First-principles data

When the 180° domain wall on (11-20) in R3c LiTaO3 (the Y wall, at -3% biaxial strain across the polar axis) is calculated with HSE06 on r2SCAN+rVV10 geometries (remark: not checked against measurements), the barrier for the whole wall to move one step is 40.2 mJ/m².

When the band of the antisymmetric Si-Cl stretch of Cl bonded to Hf and Si (one mode per cell) at the reacting site after the step O-H* + Si(nPr)Cl3 → O-Si(nPr)Cl2* + HCl on HfO<sub>2</sub>(-111) (monoclinic, hydroxylated, terminal OH 2.3/nm², bridging OH 2.3/nm²) (supercell cross-section 1.3 nm²) is calculated with DFT (PBEsol) (remark: not checked against measurements; the product may have lower forms), the infrared intensity (per cell, field normal to the surface) is 3.8 km/mol.

We ran ωB97M-V/SMD//B3LYP-D4 with no outer waters on the aqueous conversion of [Cr(C10H12N2O8)]⁻ (distorted octahedral, quartet, ligand bound by 2 amine N and 4 carboxyl O) to [Cr(C10H12N2O8)(H2O)]⁻ (octahedral, quartet, ligand bound by 2 amine N and 3 carboxyl O) (balanced by liquid water; ligand, in any protonation state: ethylenediaminetetraacetate) (remark: not checked against measurements) and found that its standard Gibbs energy change at 25 °C is 25.4 kJ/mol.

When interstitial O atom in the vicinity of the a-HfO<sub>2</sub>/a-SiO<sub>2</sub> interface (d = 5.3 Å from interface 1 into a-HfO<sub>2</sub>, bonding: 2 O (q = +2), 3 Hf (q = -2)) is calculated with HSE06 hybrid DFT (remark: one site in one model; a metastable level; the defect moves or rebonds away from this site; this method missed its lab check), the transition level above valence band of amorphous HfO2 (-1/-2) is 1.27 eV, the transition level below conduction band of amorphous HfO2 (-1/-2) is 4.29 eV, the transition level above valence band of amorphous SiO2 (-1/-2) is 2.01 eV and the transition level below conduction band of amorphous SiO2 (-1/-2) is 5.46 eV.